DFT results

SrPd₂ZnGa (#119), neutral Zn-site vacancy (V_Zn), 25-atom host supercell, chemical potentials taken from the elemental phases; MACE-MPA-0 (machine-learned potential); formation energy: 0.97 eV
D03 Fe3Ga (Fm-3m), Ge substituting for Ga, 1 in 8; rVV10; density of states within about 0.4 eV of the Fermi level: 1.016 states/eV per atom; spin polarisation near the Fermi level: -30.89 %; net spin moment of the cell: 47.67 μB; largest spin moment on one atom: 2.394 μB
B20 RuGe (P213); PBEsol+DMFT; largest lasting moment of a d shell in the paramagnet: 0.085 μB; largest instantaneous moment of a d shell: 1.468 μB
TmAl2 (Fd-3m); SOGGA; density of states within about 0.4 eV of the Fermi level: 2.752 states/eV per atom; spin polarisation near the Fermi level: -79.73 %; largest spin moment on one atom: 1.328 μB